Simulation summary

* V2O5 (Pbam), sheared by +3% between the [010] and [001] axes: PBEsol (remark: doubtful: it relaxed to a cell whose proportions differ from the given one's by over 8%) electron band mass 0.90 m0